DFT results

bixbyite-phase In₂O₃(111) after hydroxylation, with 3.4 OH/nm² in bridging positions, surface O atom (bonded to H and 3 In; 0.9 Å below the adsorbate-free surface's top heavy atom) beside reacted HBr (split into Br (on In) and H (on O)), θ = 0.56 nm⁻² by PBEsol ΔSCF on r2SCAN+rVV10 geometries (remark: its lab check passed, but had no case like this; other products may be lower) => O 1s core-level binding energy (CLBE, from the surface's pre-adsorption vacuum level, aligned to one measured peak) 536.24 eV, ΔBE(O 1s) vs. the substrate peak 2.18 eV
hydroxylated hexagonal La2O3(0001), with 10.0 OH per nm², surface O atom (bonded to 3 La, and to Al of the adsorbate; 0.8 Å below the adsorbate-free surface's top heavy atom) beside the adsorbed product of the step O-AlMe2* + H2O → O-AlMe(OH)* + CH4 (earlier: AlMe3 monomer binds at O-H and loses Me as CH4), coverage 0.83 per nm² by PBEsol ΔSCF on r2SCAN+rVV10 geometries (remark: its lab check passed, but had no case like this; one of several forms of this termination; the surface is metastable, as it has a lower form; the product may have lower forms; a little less sure, as it converged slowly) => O 1s core-level binding energy (CLBE, from the surface's pre-adsorption vacuum level, aligned to one measured peak) 533.03 eV
(101) surface of α-cristobalite SiO₂ with a single-silanol density of 4.9 nm⁻², O atom (in CH5O3Si; bonded to H and O; accepting an H bond from O, donating an H bond to O) of the adsorbed product of the step O-SiH2Me* + O3 → O-SiHMe(OOOH)* (earlier: SiH3Me binds at O-H and loses H as H2), θ = 0.61 nm⁻² by HSE06 ΔSCF on r2SCAN+rVV10 geometries (remark: its lab check passed, but had no case like this; the product may have lower forms; less sure, as electrons probably drifted into a level that the hole pulls down) => O 1s core-level binding energy (CLBE, from the surface's pre-adsorption vacuum level, aligned to one measured peak) 539.55 eV, ΔBE(O 1s) vs. the substrate peak 1.60 eV
bare GaN(101̄0) surface, O atom (bonded to C; one of 5 alike) of intact adsorbed Mo(CO)6, θ = 1.01 nm⁻² by HSE06 ΔSCF on r2SCAN+rVV10 geometries (remark: its lab check passed, but had no case like this) => O 1s core-level binding energy (CLBE, from the surface's pre-adsorption vacuum level, aligned to one measured peak) 538.54 eV
a-InGaZnO₄ with OH coverage of 6.9 nm⁻², surface O atom (bonded to In and Zn, and to B of the adsorbate; 0.5 Å below the adsorbate-free surface's top heavy atom) beside the adsorbed product of the step O-H* + O-BCl2* → (O)2BCl* + HCl (earlier: BCl3 binds at O-H and loses Cl as HCl), θ = 0.86 nm⁻² by HSE06 ΔSCF on r2SCAN+rVV10 geometries (remark: its lab check passed, but had no case like this; one small patch, and a learned potential made the glass; the surface is metastable, as it has a lower form; the product may have lower forms) => O 1s core-level binding energy (CLBE, from the surface's pre-adsorption vacuum level, aligned to one measured peak) 535.62 eV, ΔBE(O 1s) vs. the substrate peak 1.09 eV
amorphous Al₂O₃ sandwiched between Mo(110) electrodes with 6.2 additional O atoms/nm², O atom (bonded to 3 Mo at 2.07 to 2.18 Å; 3.3 Å from the defect's centre; 1.3 Å outside the electrode's outer plane) at Ti on Al's site (2.3 Å into the amorphous Al2O3 from the electrode's outer plane) in a stack by PBEsol ΔSCF on r2SCAN geometries (remark: atoms' shifts narrowly missed their lab check; one small model of the interface; the stack has a lower, rebuilt form; includes a wider rearrangement of the stack; atoms move off their sites; the oxide's binding energies are probably too high) => O 1s BE (vs. EF, calibrated to one measured line) 530.69 eV
hydroxylated anatase TiO₂(001) at a terminal OH coverage of 4.7 nm⁻², surface O atom (bonded to 2 Ti, and to Ti of the adsorbate; 1.1 Å below the adsorbate-free surface's top heavy atom) beside the adsorbed product of the step O-H* + Ti(OMe)4 → O-Ti(OMe)3* + MeOH, θ = 0.78 nm⁻² by PBEsol ΔSCF on r2SCAN+rVV10 geometries (remark: its lab check passed, but had no case like this; the real surface's full reconstruction is left out; the product may have lower forms) => O 1s core-level binding energy (CLBE, from the surface's pre-adsorption vacuum level, aligned to one measured peak) 535.33 eV, ΔBE(O 1s) vs. the substrate peak -0.35 eV
clean Rh(111) surface, O atom (in CO; bonded to C; O-C 1.15 Å) of reacted Cr(CO)6 (split into C4CrO4 (on Rh) and 2 × CO (on Rh)), θ = 1.01 nm⁻² by RPBE ΔSCF on r2SCAN+rVV10 geometries (remark: its lab check passed, but had no case like this; other products may be lower) => O 1s binding energy (referenced to the Fermi level, calibrated to one measured line) 531.97 eV
clean monoclinic HfO₂(1̄11) slab, surface O atom (bonded to 2 Hf, and to Si of the adsorbate; level with the adsorbate-free surface's top heavy atom) beside intact adsorbed trisilylamine, θ = 0.76 nm⁻² by PBEsol ΔSCF on r2SCAN+rVV10 geometries (remark: its lab check passed, but had no case like this; at best metastable, as a reacted form is lower) => O 1s core-level binding energy (CLBE, from the surface's pre-adsorption vacuum level, aligned to one measured peak) 536.02 eV, ΔBE(O 1s) vs. the substrate peak 0.37 eV
a-Al₂O₃ with OH coverage of 7.2 nm⁻², O atom (bonded to C and Hf; O-C 1.43 Å, O-Hf 1.97 Å; one of 2 alike) of intact adsorbed Hf(OtBu)4, θ = 0.45 nm⁻² by HSE06 ΔSCF on r2SCAN+rVV10 geometries (remark: its lab check passed, but had no case like this; one small patch, and a learned potential made the glass; the surface is metastable, as it has a lower form; partly dissociated, with a bond stretched by over 18%; a bond of the surface opens) => O 1s core-level binding energy (CLBE, from the surface's pre-adsorption vacuum level, aligned to one measured peak) 535.40 eV, ΔBE(O 1s) vs. the substrate peak -0.59 eV
amorphous SiO₂ sandwiched between Ru(0001) electrodes with 1.1 additional O atoms/nm², O atom (bonded to 1 Si at 1.57 Å and 1 La at 2.19 Å with an angle of 148°; bonded to the added La; 3.7 Å into the amorphous SiO2 from the electrode's outer plane) at La on Si's site (2.8 Å into the amorphous SiO2 from the electrode's outer plane) in a stack by PBEsol ΔSCF on r2SCAN geometries (remark: atoms' shifts narrowly missed their lab check; one small model of the interface; the oxide's binding energies are probably too high) => O 1s BE (vs. EF, calibrated to one measured line) 530.28 eV
Ir(111), with a quarter layer of O in fcc hollows (2×2), O atom (bonded to Mo, and to Ir of the surface) of intact adsorbed MoOCl4, coverage 0.98 per nm² by r2SCAN ΔSCF on r2SCAN+rVV10 geometries (remark: its lab check passed, but had no case like this; at best metastable, as a reacted form is lower) => O 1s binding energy (referenced to the Fermi level, calibrated to one measured line) 530.27 eV
bare Co(0001), O atom (bonded to H and O, and to Co of the surface) of intact adsorbed H2O2, coverage 1.19 per nm² by RPBE ΔSCF on r2SCAN+rVV10 geometries (remark: at best metastable, as a reacted form is lower) => O 1s binding energy (referenced to the Fermi level, calibrated to one measured line) 532.79 eV
clean Pd(111) surface, O atom (bonded to C; O-C 1.17 Å; one of 2 alike) of intact adsorbed Mo(CO)6, θ = 0.95 nm⁻² by r2SCAN ΔSCF on r2SCAN+rVV10 geometries (remark: its lab check passed, but had no case like this; at best metastable, as a reacted form is lower) => O 1s binding energy (referenced to the Fermi level, calibrated to one measured line) 531.32 eV
Mo(110)/monoclinic HfO₂(010)/Mo(110) with an excess of 5.6 O atoms nm⁻², O atom (bonded to 1 Hf at 1.97 Å and 2 Mo at 2.00 to 2.08 Å; 4.1 Å from the defect's centre; 1.2 Å outside the electrode's outer plane) at Al on Hf's site (3.3 Å into the monoclinic HfO2(010) from the electrode's outer plane) in a stack by PBEsol ΔSCF on r2SCAN geometries (remark: atoms' shifts narrowly missed their lab check; one small model of the interface; atoms move off their sites; the oxide's binding energies are probably too high) => O 1s BE (vs. EF, calibrated to one measured line) 531.05 eV
bare wurtzite ZnO(10-10), surface O atom (bonded to 3 Zn, and to Al of the adsorbate; 0.1 Å above the adsorbate-free surface's top heavy atom; one of 2 alike) beside the adsorbed product of the step AlMe3 → AlMe2* + Me*, coverage 0.75 per nm² by r2SCAN ΔSCF on r2SCAN+rVV10 geometries (remark: its lab check passed, but had no case like this; the product may have lower forms) => O 1s core-level binding energy (CLBE, from the surface's pre-adsorption vacuum level, aligned to one measured peak) 535.44 eV, ΔBE(O 1s) vs. the substrate peak -0.03 eV, initial-state contribution to the O 1s core-level shift relative to the substrate peak -0.28 eV, relaxation contribution to the O 1s chemical shift with respect to the substrate peak 0.25 eV